With HSE06, we obtain for a pair made of O-site F and O-site C in bixbyite In₂O₃ (Ia3̄) (charge 0, spin 1/2, about C1 symmetry, nucleus: In with 4 O at 2.11 to 2.23 Å and 1 C at 2.17 Å, 2.17 Å from the atom with the most spin) (remark: this charge is never the stable one; the sign means little, as η is near 1) a ¹¹⁵In nuclear quadrupole coupling constant of -358 MHz and a η_EFG of 0.90.
With HSE06, we obtain for a pair made of Ga-site In and Ga-site Ca in wurtzite GaN (P6₃mc) (charge +1, spin 1, about Cs symmetry, nucleus: In with 4 N at 2.08 to 2.12 Å, part of the defect, 4.83 Å from the atom with the most spin) a ¹¹⁵In nuclear quadrupole coupling constant of -73.4 MHz, a η_EFG of 0.55 and a spin density integrated over the atom's Voronoi cell of 0.000 electrons.